Calculated properties

| formula | symmetry | expt. | functional | mass per unit volume [g/cm³] | formation energy with respect to competing phases [meV atom⁻¹] | cohesive energy [eV/atom] | electronic DOS g(E_F) [per eV per atom] |
|---|---|---|---|---|---|---|---|
| AlLa3 | No. 221 | density = 5.576 g/cm³ (cubic, X-ray density) | r2SCAN | 5.95 | 39 | 4.07 | 1.45 |